Computed values

| crystal | space group | theory | result | measured |
|---|---|---|---|---|
| In₄AgNi | P4/nbm | DFT-r2SCAN | crystallographic density Dx 8.51 g/cm3; energy above the convex hull of competing phases 65 meV per atom; atomization energy per atom 2.91 eV/atom; total DOS at the Fermi energy 0.44 per eV per atom | - |
| CdPd₁₂Zr₃ | P4/mmm | DFT-r2SCAN | crystallographic density Dx 10.79 g/cm3; energy above the convex hull of competing phases -4 meV per atom; atomization energy per atom 4.94 eV/atom; total DOS at the Fermi energy 0.22 per eV per atom | - |
| AlCu₆Ge | Pmm2 | DFT-r2SCAN | crystallographic density Dx 8.18 g/cm3; energy above the convex hull of competing phases 16 meV per atom; atomization energy per atom 3.94 eV/atom; total DOS at the Fermi energy 0.28 per eV per atom | - |
| stannic oxide | Pbcn | DFT-r2SCAN | crystallographic density Dx 6.95 g/cm3; energy above the convex hull of competing phases 11 meV per atom; atomization energy per atom 4.84 eV/atom | SnO2 (P42/mnm): cohesive energy = 4.76 eV per atom (heats of formation); SnO2 (rutile, P42/mnm): density = 6.85 g/cm³ |
| chalcopyrite AIS | I4̄2d | DFT-r2SCAN | crystallographic density Dx 4.84 g/cm3; energy above the convex hull of competing phases -31 meV per atom; atomization energy per atom 3.37 eV/atom | density = 4.92 g/cm³ (laforetite, given as specific gravity) |
| NiCrO4 | Cmcm | DFT-r2SCAN | crystallographic density Dx 4.27 g/cm3; energy above the convex hull of competing phases -91 meV per atom; atomization energy per atom 4.90 eV/atom | - |
| SnHgAg₂Te₂S₂ | P1 | r2SCAN+rVV10 | crystallographic density Dx 6.24 g/cm3; energy above the convex hull of competing phases 61 meV per atom; atomization energy per atom 2.92 eV/atom | - |
| Bi₂Sc₃Te | P6₃/mmc | DFT-r2SCAN | crystallographic density Dx 7.06 g/cm3; energy above the convex hull of competing phases 11 meV per atom; atomization energy per atom 4.17 eV/atom; total DOS at the Fermi energy 0.50 per eV per atom | - |
| AuHg₄Cu₈Si₃Te₈Se₈ | C2 | r2SCAN+rVV10 | crystallographic density Dx 6.75 g/cm3; atomization energy per atom 3.17 eV/atom; total DOS at the Fermi energy 0.32 per eV per atom | - |
| tantalum trialuminide | C2/m | DFT-r2SCAN | crystallographic density Dx 6.49 g/cm3; energy above the convex hull of competing phases 350 meV per atom; atomization energy per atom 4.70 eV/atom; total DOS at the Fermi energy 0.53 per eV per atom | TaAl3 (DO22, I4/mmm): cohesive energy = 4.79 eV per atom (derived from heat of formation); TaAl3 (I4/mmm): density = 7.02 g/cm³ (298 K) |
| VHfO₄ | P2/c | r2SCAN+U | crystallographic density Dx 7.90 g/cm3; energy above the convex hull of competing phases 13 meV per atom | - |
| Hf₅MgN₅ | C2/m | DFT-r2SCAN | crystallographic density Dx 12.01 g/cm3; energy above the convex hull of competing phases 98 meV per atom; atomization energy per atom 6.87 eV/atom; total DOS at the Fermi energy 0.24 per eV per atom | - |